GdPdSbO6 in P312
functional: r2SCAN meta-GGA
absolute value of eQV_zz/h at the antimony nucleus: 66.8 MHz
highest NQR transition frequency for Sb: 20.0 MHz
EFG tensor eigenvalue Vzz for O: -11.5 ×10²¹ V/m²
EFG asymmetry (O): 0.66
absolute value of eQV_zz/h at the oxygen nucleus: 7.13 MHz
highest NQR transition frequency for O: 1.99 MHz

BaLa2Mn6Si6 in I4/mmm
functional: r2SCAN meta-GGA
absolute value of eQV_zz/h at the lanthanum nucleus: 1.44 MHz
highest NQR transition frequency for La: 0.308 MHz